Calculated properties

Compound & Symmetry & System & Method & Remark & Conduction band minimum below the vacuum level [eV] & measured \\
\hline
MgO & Fm-3m & (110) surface, 10.5 Å film & PBE & - & 2.6 & MgO (rocksalt, Fm-3m): electron affinity 0.85 eV (300 K) \\
(11-20)-oriented Sc3C2F surface & #164 & film thickness 9.9 Å & PBEsol & - & 2.9 & - \\
(010)-oriented Ga3AlAs4 surface & #8 & film thickness 8.2 Å & AM05 & - & 3.8 & - \\
(010)-oriented Si2N2O surface & #36 & film thickness 5.5 Å & PBE & - & 3.7 & - \\
(11-20)-oriented Cd2HgS2Te surface & #156 & film thickness 4.3 Å & SCAN & - & 3.9 & - \\
(11-20)-oriented BaAgAs surface & #194 & film thickness 11.4 Å & WC & - & 3.2 & - \\
(001)-oriented rock-salt YbS surface & #225 & film thickness 8.5 Å & r2SCAN & 4f levels left out & 2.3 & - \\
GeBi2Te4 & - & 2D sheet, in-plane strain ε_xx = ε_yy = +1% & PBE & doubtful & 4.9 & - \\
Pt4Se3S3Te2 & - & sheet & PBE & doubtful & 4.5 & - \\
(100)-oriented rutile-type SiO2 surface & - & film thickness 8.5 Å & PBE+D3 & - & 4.0 & SiO2 (phase not stated): electron affinity 0.9 eV \\
Tl3Cl2I & P-6m2 & (11-20) surface, 6.9 Å film & LDA & - & 3.4 & - \\
(100)-oriented SrBiO2Br surface & #63 & film thickness 8.8 Å & PBE & - & 4.4 & - \\